First-principles data

We ran optB86b-vdW on ordered Hf0.5Zr0.5O in P321 (remark: doubtful: it includes the strain energy of another functional's geometry) and found that its energy of mixing from ZrO and HfO in the P-62m structure is 2.192 meV/atom.